DFT results

Si0.5Ge0.5(100)-(2×1), with one H on each dimer atom versus amorphous SiO2 with 4.1 OH per nm², initial uptake of HfCl4 after the inhibitor (dimethylamino)trimethylsilane (100 Pa; a full layer wherever it stays), precursor at 10 Pa
functional: transition-state theory on rev-vdW-DF2//r2SCAN+rVV10 (no better than guessing on published processes)
remark: this method missed its lab check on sticking probabilities; first steps on ideal surfaces, not a film's selectivity; one patch of a glass that a learned potential made; the limits are for a further step that takes 1 s or no time; the slab has a lower form; this approach missed its lab check on selectivity; uptake on SiO2 may be too high
lower bound on log10 S at 150 °C (S being the uptake rate on H-terminated SiGe divided by that on SiO2): 1.3
lower bound on log10 S at 250 °C (S being the uptake rate on H-terminated SiGe divided by that on SiO2): 1.4
log10 uptake rate ratio (H-terminated SiGe over SiO2, 150 °C, upper bound): 3.8
log10 uptake rate ratio (H-terminated SiGe over SiO2, 250 °C, upper bound): 3.2